| formula | space group | case | method | remark | result |
|---|---|---|---|---|---|
| GaN (space group P63mc) doped with 1.2×10²¹ cm⁻³ Mg (2.78% of the Ga sublattice) | - | neutral dopants in a periodic supercell, undoped r2SCAN lattice parameters, without SOC | HSE06 on r²SCAN geometries | not checked against measurements | ΔE<sub>VBM</sub> (doped minus undoped, host cores aligned) 0.132 eV; spectral weight retained by the valence band edge 94 %; Mg-projected weight of the valence-band edge 0.5 %; shift of the conduction band minimum on doping, referenced to the host atomic cores 0.095 eV; remaining spectral weight at the bottom of the conduction band 99 %; projection of the CBM state onto Mg 0.2 % |
| free pair of neutral argon and gold atoms | - | lowest-lying state found, central collision (b = 0), energy in the centre-of-mass frame | scalar-relativistic LDA | not checked against measurements | turning-point distance for a collision energy of 1000 eV 0.618 Å; turning-point distance for a collision energy of 3000 eV 0.4347 Å |
| cubic indium sesquioxide | - | Hf-for-In substitution (Hf<sub>In</sub>), substituting at Wyckoff site 24d with 6 O around it at a mean 2.19 Å, best-case growth environment for doping, Hf and In chemical potentials -5.26 and -0.02 eV versus their elemental reservoirs | r²SCAN with HSE06 band edges | not checked against measurements | E<sub>form</sub> at the VBM (q = +1) -2.84 eV; defect formation energy at mid-gap -1.54 eV |
| Ni(CH<sub>3</sub>N(CH<sub>3</sub>)CH<sub>2</sub>C(CH<sub>3</sub>)O) adsorbed on Ni/Si-terminated NiSi(111) | - | - | rev-vdW-DF2 | - | net Bader charge of the adsorbate -1.54 e; ΔWF on adsorption, 1.16 nm² per adsorbate -0.99 eV; highest harmonic vibrational frequency of the adsorbate 3087 1/cm |
| the aqueous cleavage of the Ge-O bond of Ge(OH)F2-OGe(OH)3 (a cluster model of GeO2) by HF2⁻ | - | 3 further explicit waters, etchant at 1 mol/L, associative path | PBE0-D3(BJ)/SMD//B3LYP-D4 | this method missed its lab check | Gibbs energy change ΔG for forming the prereaction complex from the separated reactants at 25 °C -1.3 kJ mol⁻¹; ΔG‡(TS1) vs. separated reactants (Ge–F formation + H transfer, 25 °C) 14.6 kJ mol⁻¹; free-energy difference at 25 °C (first intermediate, an adduct, minus separated reactants) -35.2 kJ mol⁻¹; ΔG(separated reactants → TS2) for Ge–F bond formation with transfer of H at 25 °C -8.0 kJ mol⁻¹; second-intermediate free energy referenced to the free reactants (adduct, 25 °C) -42.9 kJ mol⁻¹; ΔG(TS3, H transfer) vs. separated reactants at 25 °C -31.6 kJ mol⁻¹ |
| HI* → H* + I* on Si-terminated TaSi<sub>2</sub>(10-12) | - | - | harmonic transition-state theory on RPBE//rev-vdW-DF2 | - | log₁₀ of the forward rate constant k<sub>f</sub> (s⁻¹) at 200 °C 11.4; log₁₀ of the forward rate constant k<sub>f</sub> (s⁻¹) at 300 °C 11.5; log₁₀ of the forward rate constant k<sub>f</sub> (s⁻¹) at 400 °C 11.6; log10 of the reaction probability per gas-surface collision at 300 °C -3.7 |
| lone lithium atom on a free-standing one-layer h-BN membrane with a 21.8° pentagon/heptagon tilt grain boundary of the B-B bonded type | - | - | RPBE on r²SCAN+rVV10 geometries | the same calculation in r2SCAN+rVV10 missed its lab check | binding energy at the global-minimum site with respect to the free atom, positive if bound 0.62 eV; transition-state energy relative to the isolated atom, for passage through the sheet 2.02 eV; energy at the most stable site relative to an adatom on the pristine sheet -0.68 eV; E<sub>TS</sub> for penetration vs. adatom on the pristine sheet 1.96 eV |
| the aqueous cleavage of the Si-O bond of Si(OH)2-O in the ring Si(OH)2O(Si(OH)2O)3 (a cluster model of SiO2) by HF2⁻ | - | 3 further explicit waters, etchant at 1 mol/L, associative path | ωB97M-V/C-PCM//B3LYP-D4 | this method missed its lab check | free energy of the product complex with respect to the isolated reactants at 25 °C -24.3 kJ mol⁻¹ |
| formation of TaBr* and HBr* from TaBr<sub>2</sub>* and H* on the nitrogen-terminated (10-11) facet of ε-TaN | - | - | RPBE//rev-vdW-DF2 | this method puts whole depositions too far uphill | ΔE<sub>r</sub> (each adsorbed species calculated separately) 2.26 eV |
| scandium trialuminide | Pm-3m | freestanding [111]-oriented nanowire, 0.61 nm in diameter,, wire stoichiometry Al<sub>9</sub>Sc<sub>3</sub>, 12 atoms in the 1D unit cell, temperature 300 K, axial current flow | r2SCAN meta-GGA | not checked against measurements; magnetic here, unlike the bulk, perhaps spuriously; functionals differ widely on its moments; another spin state competes | ballistic conductance at E − E<sub>F</sub> = -0.2 eV 2.75 G₀; ballistic conductance at E − E<sub>F</sub> = -0.1 eV 2.30 G₀; ballistic conductance at E − E<sub>F</sub> = +0.1 eV 1.56 G₀; ballistic conductance at E − E<sub>F</sub> = +0.2 eV 2.40 G₀ |
| atomic Cl adsorbed on bare TiN(111), ending in Ti | - | coverage 1.08 per nm² | vdW-DF2 | the same calculation in r2SCAN+rVV10 missed its lab check | binding energy to the surface (negative if bound) -4.97 eV; energy of adsorption from half an isolated Cl<sub>2</sub> molecule -3.83 eV |
| the gas-phase dissociative ionization e⁻ + SnMe2(NH2)2 → SnMe2(NH2)⁺ + NH2 + 2 e⁻ | - | - | CCSD(T)//ωB97X-D3(BJ) | not checked against measurements | thermochemical reaction threshold ΔE(0 K) 9.48 eV |
| gallium(III) nitride | P6<sub>3</sub>mc | periodically ordered alloy containing 1 Al_Ga per 2 Ga lattice sites, B4 (wurtzite) lattice, electrically neutral P3m1 cell of GaAlN<sub>2</sub>, layered ordering with all-Al (0001) planes, [-12-10] shear deformation on (10-10), all other stresses held at zero | r2SCAN meta-GGA | - | separation of the aluminum–nitrogen neighbours most extended by the load when sheared to 0% strain 1.904 Å; separation of the aluminum–nitrogen neighbours most extended by the load when sheared to 1.4% strain 1.907 Å; separation of the aluminum–nitrogen neighbours most extended by the load when sheared to 3.5% strain 1.912 Å; separation of the aluminum–nitrogen neighbours most extended by the load when sheared to 7% strain 1.921 Å; separation of the aluminum–nitrogen neighbours most extended by the load when sheared to 10.5% strain 1.929 Å; separation of the aluminum–nitrogen neighbours most extended by the load when sheared to 14% strain 1.938 Å |
| rupture of the Si–N linkage of Si(NH<sub>2</sub>)<sub>3</sub>–NHSiF<sub>3</sub> (a molecular model of silicon nitride) by HF and H<sub>3</sub>O⁺ acting together in water | - | microsolvated by 3 additional H2O, c(preassociated etchant) = 1 mol/L, associative path | ωB97M-V/SMD//B3LYP-D4 | this method missed its lab check; probably overstates the barrier, as another protonated group would leave first; ωB97M-V's Si-N barriers are far below those from measured etch rates | Gibbs energy of activation at 25 °C taken as the largest increase from the reactants or any preceding minimum 92.5 kJ mol⁻¹; lg(k/s⁻¹) per bond from Eyring theory at 25 °C and c(preassociated etchant) = 1 mol/L -3.4 |
| AlN with dual cation substitution by Ca (16.7%) and Ti (16.7%) in the layered-hexagonal (h-BN-type) phase, layers held planar | - | relaxed lattice parameters and positions (zero stress), one Al<sub>32</sub>Ca<sub>8</sub>Ti<sub>8</sub>N<sub>48</sub> SQS, no configurational averaging | r2SCAN meta-GGA | not checked against measurements | energy relative to the wurtzite-type (B4) structure 179.4 meV per formula unit |
| reaction Ru(EtCp)(dmpd)* → Ru(cyclo[C(CH2CH2)CHCHCHCH])(dmpd)* + H* on Ru(10-11) | - | dmpd: 2,4-dimethylpentadienyl | harmonic transition-state theory on r²SCAN+rVV10//rev-vdW-DF2 | the same calculation in rev-vdW-DF2 missed its lab check on barriers | log₁₀ of the forward rate constant k<sub>f</sub> (s⁻¹) at 200 °C 4.8; log₁₀ of the forward rate constant k<sub>f</sub> (s⁻¹) at 300 °C 6.1; log₁₀ of the forward rate constant k<sub>f</sub> (s⁻¹) at 400 °C 7.0; log10 of the reverse rate coefficient in s⁻¹ per surface site at 300 °C, for unit coverages of the reacting species -27.3; log10 of the reaction probability per gas-surface collision at 300 °C 0.0 |
| a-Al<sub>2</sub>O<sub>3</sub> with an OH site density of 7.2 sites/nm² | - | reaction O-[C3H9Si]* + MoO2Cl2 → O-MoOCl2(O[C3H9Si])* at a full inhibitor layer of (dimethylamino)trimethylsilane (bound by SiMe3(NMe2) + H* → SiC3H9* + C2H7N; 2.7 per nm²), 10 Pa gas pressure, 1.11 nm² cell | transition-state theory on rev-vdW-DF2//r²SCAN+rVV10 | not checked against measurements; one patch of a glass that a learned potential made; the product can fall back, so it assumes a further step that takes 1 s; the slab has a lower form; with estimated vibrations | log10 of net reaction events per site per second at 250 °C, disregarding competing reactions -8.3; log10 of net reaction events per site per second at 400 °C, disregarding competing reactions -6.9; log10 of net reaction events per site per second at 550 °C, disregarding competing reactions -7.9 |
| amorphous mixed oxide of indium, gallium and zinc in the atomic proportions 5:1:3 | - | Zn atom (bonded to 4 O; to 5 O without the defect; 3.61 Å from the defect) at an O vacancy holding two H (charge 0; as two H on metals; the missing O was bonded to 3 In and 1 Zn; nearest metals In at 2.0 Å, In at 2.5 Å, Zn at 2.5 Å, In at 2.7 Å and In at 2.8 Å) | r2SCAN meta-GGA | not checked against measurements; a learned potential made the glass; includes a lasting rearrangement of the glass; with the core hole its sign may differ | initial-state contribution to the Zn 1s binding energy shift from the average over Zn atoms in the defect-free film 0.51 eV; defect-induced initial-state shift in the Zn 1s binding energy of the same atom 0.47 eV |
| amorphous InGaZnO4 of low density (5.53 g/cm³) | - | 24 Zn atoms, defect-free, quenched sample 3 | r2SCAN meta-GGA | not checked against measurements; a learned potential made the glass | SD over atoms of the Zn 1s chemical shift (initial state) 0.32 eV; most negative initial-state Zn 1s XPS chemical shift from the mean binding energy -0.46 eV; highest Zn 1s binding energy shift from the atoms' average in the initial-state approximation 0.92 eV |
| scandium aluminum nitride ScAl<sub>7</sub>N<sub>8</sub> | Cm | Mg-for-Sc substitution (Mg<sub>Sc</sub>), ordered alloy | DD-RSH-CAM | a lower state may be missing; this method missed its lab check on levels | spectral width of the emission at room temperature (e⁻ capture, initial q = 0) 0.64 eV |
| amorphous-state GaF<sub>3</sub> | - | reaction Ga(CH3)2* + F* + CH4(g) → Ga(CH3)3* + HF(g) at a top Ga atom (originally bonded to 5 F), 1.39 nm² surface cell | rev-vdW-DF2//r²SCAN+rVV10 | not checked against measurements; a state may be metastable; one site of one small amorphous model | reaction energy of ligand uptake 1.33 eV |
| Al<sub>0.67</sub>Sc<sub>0.33</sub>N:Be,O (layered hexagonal, planarity enforced, Be = 8.33% of cations, O = 8.33% of anions) | - | relaxed lattice parameters and positions (zero stress), one Al<sub>28</sub>Sc<sub>16</sub>Be<sub>4</sub>N<sub>44</sub>O<sub>4</sub> SQS, no configurational averaging | r2SCAN meta-GGA | not checked against measurements | energy relative to the wurtzite-type (B4) structure 101.9 meV per formula unit |
| gaseous VCl4⁻ | - | triplet, anion of: vanadium tetrachloride | ωB97X-D3(BJ) | - | Hirshfeld charge of the vanadium atom 0.22 e; Hirshfeld charge per Cl atom -0.30 e; Hirshfeld spin on V 1.82; Hirshfeld spin population per Cl atom 0.05 |
| gas-phase dissociation YCp2⁻ → YCp + Cp⁻ | - | - | ωB97M-V//ωB97X-D3(BJ) | not checked against measurements; spin-contaminated; a ground state's spin is unsure | 0 K dissociation energy 2.63 eV |
| lanthanum–gadolinium co-doped tetragonal Hf<sub>0.5</sub>Zr<sub>0.5</sub>O<sub>2</sub> (P42/nmc), on 3.12% and 3.12% of cation sites respectively, with 1.56% of O sites vacant as compensation | - | relaxed lattice parameters and positions (zero stress), one Hf<sub>15</sub>Zr<sub>15</sub>LaGdO<sub>63</sub> SQS, no configurational averaging | r²SCAN+rVV10 | the tetragonal cell is distorted, and is tetragonal only on average | density ρ 8.192 g/cm³ |
| polar Pca2₁ Hf<sub>0.5</sub>Zr<sub>0.5</sub>O<sub>2</sub> containing Mg on 3.12% of cation sites together with compensating O-site vacancies on 1.56% of O sites | - | single-domain (111) epitaxial film at +2% in-plane biaxial strain, single Zr<sub>16</sub>Hf<sub>15</sub>MgO<sub>63</sub> SQS, 1 ∥ long axis, 3 ∥ polarization defined relative to the fluorite phase | DFT-LDA | not checked against measurements | stiffness coefficient C44 73 GPa; stiffness coefficient C55 68 GPa; stiffness coefficient C66 105 GPa |
| an isolated pair of neutral As and Hf atoms | - | lowest electronic state found, spin-unrestricted | scalar-relativistic r²SCAN | - | expectation value of S² at a separation of 0.35 Å 0.76; expectation value of S² at a separation of 0.4 Å 0.76; expectation value of S² at a separation of 0.45 Å 0.75; expectation value of S² at a separation of 0.5 Å 0.75; expectation value of S² at a separation of 0.6 Å 0.75; expectation value of S² at a separation of 0.7 Å 0.75 |
| CoCl adsorbed on Si-terminated CoSi<sub>2</sub>(111) precovered with 2.7 Co per nm² | - | surface cell area 1.12 nm² | r²SCAN+rVV10//rev-vdW-DF2 | the same calculation in rev-vdW-DF2 missed its lab check on clean surfaces; may include the slab's own magnetism; the program warned about an electronic state | formation energy E<sub>f</sub> with respect to solid cobalt and gaseous HCl and H<sub>2</sub> -0.93 eV; shift in adsorption energy vs. the clean surface (positive if weaker) 0.12 eV |
| strontium cerate | Pnma | - | r²SCAN+rVV10 | this method missed its lab check | calculated bandgap 2.55 eV |
| F at the Mo(001)/TiN(001) coincidence interface | - | one impurity atom per 0.79 nm², near-coincidence match of 8:9 surface cells, in-plane rotation 45°, misfit accommodated by straining TiN -0.7% and -0.7% | RPBE | the same calculation in r2SCAN missed its lab check; an idealized interface, with no sites tried inside the TiN | Rice-Wang embrittlement energy per solute atom, signed negative for embrittlers and positive for cohesion enhancers, solute ending up on the TiN fracture surface -1.96 eV |
| clean Si(111)-2×2 with adatoms | - | band of the rock of SiH3 bonded to Si (2 modes per cell) at the reacting site after the step Si2H6(g) → Si2H5* + H* (at an adatom and the nearest rest atom (bare Si and bare Si)), cell area 1.5 nm² | r²SCAN+rVV10 | the product may have lower forms | harmonic wavenumber of the lowest mode in the band 501 1/cm; upper end of the band's harmonic frequency range 510 1/cm |
| Y-substituted Al<sub>0.75</sub>Sc<sub>0.25</sub>N in the layered hexagonal phase, kept flat, with Y at 16.7% cation-site occupancy | - | relaxed lattice parameters and positions (zero stress), one Al<sub>28</sub>Sc<sub>12</sub>Y<sub>8</sub>N<sub>48</sub> SQS, no configurational averaging | HSE06 on r²SCAN+rVV10 geometries | this method missed its lab check | calculated bandgap (counting any defect levels) 2.51 eV |